Simulation summary

Crystal, Symmetry, System, Functional, Result
TaIr, I4_1/amd, "Ti substituting for Ta, 1-in-18 replacement", r2SCAN meta-GGA, electronic density of states near the Fermi level (within about 0.4 eV) 0.517 states/eV per atom
TaMoSi2C4, P3m1, -, PET-OMat-S (machine-learned potential), ΔHf 0.10 eV per atom